Computed values

compound & space group & method & remark & result \\
\hline
ordered Ba$_{0.5}$Sr$_{0.5}$TiO$_{3}$ & Amm2 & DFT-PBE & doubtful: it includes the strain energy of another functional's geometry & energy of formation -3.08 eV per atom \\
Ti$_{3}$Si$_{3}$N$_{8}$ & Pm & DFT-PBE & - & density 3.271 g/cm³; mean distance to the nearest neighbour 1.792 Å; lattice constant a 7.966 Å; lattice constant b 3.056 Å; lattice constant c 8.082 Å; β of the conventional cell 118.7 ° \\